3C-SiC [F-43m], Ru on Si's site, 3C polytype, charge +1, spin 1/2, about D2d symmetry, nucleus: Si with 4 C at 1.88 to 1.92 Å, 3.11 Å from the atom with the most spin, mean of 4 alike / HSE06 (remark: the isotropic part lacks core polarization) / isotropic hyperfine interaction with the ²⁹Si nucleus -35.0 MHz / anisotropic part b of the silicon-29 hyperfine interaction (where A∥ = a + 2b) -4.52 MHz
Si (silicon), (Ga(Si)–Se(Si)) defect complex, charge 0, spin 1/2, about C3v symmetry, nucleus: Si with 3 Si at 2.34 Å and 1 Se at 2.49 Å, with the most spin, mean of 3 alike / HSE06 (remark: probably depends on the cell's size; the isotropic part lacks core polarization) / isotropic hyperfine interaction with the ²⁹Si nucleus -25.5 MHz / anisotropic part b of the silicon-29 hyperfine interaction (where A∥ = a + 2b) -11.6 MHz
zinc blende SiGe [F-43m], Mn(i), an ordered alloy, charge 0, spin 3/2, about C3v symmetry, nucleus: Si with 4 Ge at 2.38 to 2.40 Å, 4.64 Å from the atom with the most spin, mean of 3 alike / PBEsol on HSE06 geometries (remark: the ground state is unsure; the isotropic part lacks core polarization) / isotropic hyperfine interaction with the ²⁹Si nucleus -4.85 MHz / anisotropic part b of the silicon-29 hyperfine interaction (where A∥ = a + 2b) -0.38 MHz
alpha-quartz SiO2 [P3221], Zr on Si's site next to Zr on Si's site, charge -1, spin 1/2, about C1 symmetry, nucleus: Si with 4 O at 1.58 to 1.63 Å, 5.15 Å from the atom with the most spin / DD-PBE0 on HSE06 geometries (remark: a lower, rearranged state exists; the isotropic part lacks core polarization) / isotropic hyperfine interaction with the ²⁹Si nucleus -8.30 MHz / anisotropic part b of the silicon-29 hyperfine interaction (where A∥ = a + 2b) -0.75 MHz
beta-silicon nitride [P6_3/m], Sc(Si), charge 0, spin 1/2, about Cs symmetry, nucleus: Si with 4 N at 1.73 to 1.75 Å, 3.33 Å from the atom with the most spin, mean of 4 alike / DD-PBE0 on HSE06 geometries (remark: the isotropic part lacks core polarization) / isotropic hyperfine interaction with the ²⁹Si nucleus 4.69 MHz / anisotropic part b of the silicon-29 hyperfine interaction (where A∥ = a + 2b) -0.51 MHz
HfSiO4 [I41/amd], Si on Hf's site next to a vacancy of O, charge +1, spin 1/2, about Cs symmetry, nucleus: Si with 3 O at 1.62 to 1.63 Å, with the most spin / r2SCAN on HSE06 geometries (remark: this charge is never the stable one; the isotropic part lacks core polarization) / isotropic hyperfine interaction with the ²⁹Si nucleus -734 MHz / anisotropic part b of the silicon-29 hyperfine interaction (where A∥ = a + 2b) -48.7 MHz